{"formula": "barium bismuthate (BaBiO3)", "sg": "R3", "case": "Ge incorporated on the Bi sublattice (Ge_Bi) (site 2 of 2), 1 in every 8 substituted", "xc": "DFT-r2SCAN", "mean distance between the dopant and its 6 nearest neighbours [angstrom]": 1.952, "relative change in mean atomic volume [%]": -2.784}
{"formula": "Pb5Sn3SSe7", "sg": "Pm", "case": "Al incorporated on the Sn sublattice (Al_Sn) (next to 2 S and 4 Se), 1 in every 6 substituted", "xc": "DFT-r2SCAN", "remark": "doubtful: the result may have an error that comes from the set-up or the analysis", "mean distance between the dopant and its 6 nearest neighbours [angstrom]": 2.798}
{"formula": "MgTiF6", "sg": "R-3", "case": "Zr substituting for Ti, 1 in 4", "xc": "DFT-r2SCAN", "mean distance between the dopant and its 6 nearest neighbours [angstrom]": 2.004}
{"formula": "Zr3V2C5", "sg": "R-3m", "case": "Ti incorporated on the Zr sublattice (Ti_Zr) (site 2 of 2), 1 in every 12 substituted", "xc": "DFT-r2SCAN", "mean distance between the dopant and its 6 nearest neighbours [angstrom]": 2.243}
{"formula": "NaCl-type indium monotelluride", "case": "Sb incorporated on the In sublattice (Sb_In), x_Sb = 3.7%", "xc": "DFT-r2SCAN", "remark": "doubtful: the k-mesh, or the interpolation on it, may be too coarse", "mean distance between the dopant and its 6 nearest neighbours [angstrom]": 3.102, "relative change in mean atomic volume [%]": 0.827}
{"formula": "PbSnSSe", "sg": "Cm", "case": "P substituting for S (site 1 of 2), 1 in 9", "xc": "DFT-r2SCAN", "mean distance between the dopant and its 6 nearest neighbours [angstrom]": 2.893}
{"formula": "trigonal BaSi2", "sg": "P-3m1", "case": "W substituting for Ba, 1 in 9", "xc": "DFT-r2SCAN", "mean distance between the dopant and its 6 nearest neighbours [angstrom]": 2.692, "relative change in mean atomic volume [%]": -2.572}
{"formula": "RbScTl2Cl6", "sg": "R3", "case": "Zn substituting for Tl (site 1 of 2), 12.5% Zn", "xc": "DFT-PBEsol", "mean distance between the dopant and its 6 nearest neighbours [angstrom]": 2.651, "relative change in mean atomic volume [%]": -3.208}
{"formula": "BaH2Ni3V2O10", "sg": "R-3m", "case": "Sb incorporated on the Ni sublattice (Sb_Ni), 1 in every 6 substituted", "xc": "DFT-PBEsol", "remark": "not the ground state", "mean distance between the dopant and its 6 nearest neighbours [angstrom]": 2.037, "relative change in mean atomic volume [%]": 4.231}
{"formula": "K2TaRuO6", "sg": "Fm-3m", "case": "Ti incorporated on the Ta sublattice (Ti_Ta), 1 in every 4 substituted", "xc": "DFT-r2SCAN", "remark": "not the ground state", "mean distance between the dopant and its 6 nearest neighbours [angstrom]": 1.990}
{"formula": "Fe3O4", "sg": "Amm2", "case": "Pt substituting for Fe (site 1 of 2), 1 in 18", "xc": "DFT-r2SCAN", "remark": "doubtful: the result may have an error that comes from the set-up or the analysis", "mean distance between the dopant and its 6 nearest neighbours [angstrom]": 2.273}
{"formula": "B1 scandium monoselenide", "case": "Mo incorporated on the Sc sublattice (Mo_Sc), 1 in every 16 substituted", "xc": "DFT-r2SCAN", "remark": "doubtful: the result may have an error that comes from the set-up or the analysis", "mean distance between the dopant and its 6 nearest neighbours [angstrom]": 2.692}
{"formula": "ordered PbSe0.5Te0.5", "sg": "Pm", "case": "Sb incorporated on the Te sublattice (Sb_Te) (site 3 of 3), 1 in every 6 substituted", "xc": "DFT-r2SCAN", "remark": "doubtful: the cells may differ in a second way, such as a distortion that only some of them made, so their differences needn't come from the stated change", "mean distance between the dopant and its 6 nearest neighbours [angstrom]": 3.147, "relative change in mean atomic volume [%]": -1.696}
{"formula": "TlBiSSe", "sg": "R3m", "case": "Pt substituting for Tl, 1 in 7", "xc": "DFT-r2SCAN", "mean distance between the dopant and its 6 nearest neighbours [angstrom]": 2.803, "relative change in mean atomic volume [%]": -1.750}
{"formula": "beta-arsenic(III) telluride", "case": "Ca incorporated on the Te sublattice (Ca_Te) (6-fold site), 1 in every 21 substituted", "xc": "r2SCAN+D3(BJ)", "mean distance between the dopant and its 6 nearest neighbours [angstrom]": 3.132, "relative change in mean atomic volume [%]": 3.671}
{"formula": "MnHfF6", "sg": "R-3", "case": "Ta substituting for Hf, 1 in 4", "xc": "DFT-r2SCAN", "remark": "doubtful", "mean distance between the dopant and its 6 nearest neighbours [angstrom]": 1.984}